Compound	System	Method	Remark	Result
amorphous InGaZnO4 of low density (5.53 g/cm³)	O atom (bonded to 1 In and 2 Zn; 2.63 Å from the defect) at interstitial H (charge -1; as H on metal; nearest metals Ga at 1.7 Å, Zn at 1.8 Å, Zn at 2.1 Å, Zn at 3.3 Å and Ga at 3.7 Å)	HSE06 on r2SCAN geometries	such values missed their lab check; a learned potential made the glass; usually not the lowest form at this charge; includes a lasting rearrangement of the glass	¹⁷O C_Q 4.51 MHz
amorphous In-Ga-Zn oxide (In:Ga:Zn = 3:1:2)	O atom (of a hydroxyl; neighbours Zn at 1.97 Å (which has 3 O), In at 2.15 Å (6 O), In at 2.35 Å (5 O); H at 1.024 Å; 1.02 Å from the defect) at an O vacancy holding two H (charge +2; as one H on metal and a hydroxyl; the missing O was bonded to 1 In, 1 Ga and 2 Zn; nearest metals Zn at 1.7 Å, Ga at 2.0 Å, Zn at 2.1 Å, In at 3.0 Å and Ga at 3.4 Å)	HSE06 on r2SCAN geometries	such values missed their lab check; a learned potential made the glass; includes a lasting rearrangement of the glass	¹⁷O C_Q -3.06 MHz; quadrupolar asymmetry parameter ηQ 0.61
amorphous In-Ga-Zn oxide (In:Ga:Zn = 1:1:2)	O atom (bonded to 1 In, 1 Ga and 1 Zn; 3.31 Å from the defect) at an O vacancy holding one H (charge +1; as H on metal; the missing O was bonded to 1 Ga and 2 Zn; nearest metals Zn at 1.7 Å, Zn at 1.8 Å, Ga at 2.6 Å, Zn at 3.1 Å and Ga at 3.2 Å)	r²SCAN	such values missed their lab check; a learned potential made the glass	¹⁷O C_Q 6.03 MHz; quadrupolar asymmetry parameter ηQ 0.15
amorphous oxide with a metal composition of In:Ga:Zn = 3:1:1	O atom (bonded to 3 In at 2.06 to 2.17 Å), quenched sample no. 1, free of defects	r²SCAN	such values missed their lab check; a learned potential made the glass	¹⁷O C_Q 6.25 MHz; quadrupolar asymmetry parameter ηQ 0.37
amorphous oxide with a metal composition of In:Ga:Zn = 2:1:1	O atom (bonded to 1 In, 1 Ga and 1 Zn at 1.81 to 2.13 Å), quenched sample no. 6, free of defects	r²SCAN	such values missed their lab check; a learned potential made the glass	¹⁷O C_Q 4.01 MHz; quadrupolar asymmetry parameter ηQ 0.87
amorphous oxide with a metal composition of In:Ga:Zn = 1:3:6	O atom (bonded to 1 In, 1 Ga and 2 Zn; 2.76 Å from the defect) at an O vacancy holding two H (charge 0; as two H on metals; the missing O was bonded to 1 Ga and 3 Zn; nearest metals Zn at 2.0 Å, Zn at 2.1 Å, Ga at 2.6 Å, Zn at 2.8 Å and Zn at 3.3 Å)	LAK on r2SCAN geometries	such values missed their lab check; a learned potential made the glass	¹⁷O C_Q -2.56 MHz
amorphous Ga2O3	O atom (bonded to 3 Ga; 3.15 Å from the defect) at an O vacancy (charge +2; the missing O was bonded to 3 Ga; nearest metals Ga at 2.4 Å, Ga at 2.5 Å, Ga at 2.6 Å, Ga at 3.5 Å and Ga at 3.5 Å)	r²SCAN	such values missed their lab check; a learned potential made the glass; includes a lasting rearrangement of the glass	¹⁷O C_Q 6.16 MHz; quadrupolar asymmetry parameter ηQ 0.53
amorphous oxide of In and Ga in the atomic ratio 1:1	O atom (neighbours Ga at 1.89 Å (which has 4 O), In at 2.14 Å (6 O), Ga at 2.18 Å (5 O), In at 2.37 Å (6 O); 2.63 Å from the defect) at interstitial H (charge -1; as H on metal; nearest metals Ga at 1.8 Å, In at 2.0 Å, In at 2.7 Å, In at 3.1 Å and In at 3.4 Å)	r²SCAN	such values missed their lab check; a learned potential made the glass; usually not the lowest form at this charge; includes a lasting rearrangement of the glass	¹⁷O C_Q 1.76 MHz; quadrupolar asymmetry parameter ηQ 0.67
amorphous oxide with a metal composition of In:Ga:Zn = 2:2:1	O atom (bonded to 3 In and 1 Zn at 1.99 to 2.17 Å), quenched sample no. 6, free of defects	HSE06 on r2SCAN geometries	such values missed their lab check; a learned potential made the glass	¹⁷O C_Q 2.11 MHz
amorphous oxide of In and Ga in the atomic ratio 3:1	O atom (bonded to 2 In and 1 Ga; 3.23 Å from the defect) at an O vacancy (charge 0; the missing O was bonded to 3 In; nearest metals In at 1.8 Å, In at 2.2 Å, In at 2.3 Å, In at 2.8 Å and Ga at 3.8 Å)	r²SCAN	such values missed their lab check; a learned potential made the glass	¹⁷O C_Q 4.87 MHz; quadrupolar asymmetry parameter ηQ 0.67
amorphous Ga-Zn oxide (Ga:Zn = 1:2)	O atom (bonded to 1 Ga and 2 Zn; 3.36 Å from the defect) at an O vacancy (charge +2; the missing O was bonded to 1 Ga and 2 Zn; nearest metals Zn at 2.5 Å, Zn at 2.5 Å, Ga at 2.9 Å, Ga at 3.1 Å and Ga at 3.4 Å)	LAK on r2SCAN geometries	such values missed their lab check; a learned potential made the glass; includes a lasting rearrangement of the glass	¹⁷O C_Q 4.62 MHz
amorphous oxide with a metal composition of In:Ga:Zn = 1:3:2	O atom (bonded to 2 In, 1 Ga and 1 Zn; 3.88 Å from the defect) at interstitial H (charge -1; as H on metal; nearest metals Zn at 1.6 Å, Ga at 2.2 Å, Zn at 2.7 Å, Ga at 2.9 Å and In at 3.0 Å)	HSE06 on r2SCAN geometries	such values missed their lab check; a learned potential made the glass; usually not the lowest form at this charge	¹⁷O C_Q 2.97 MHz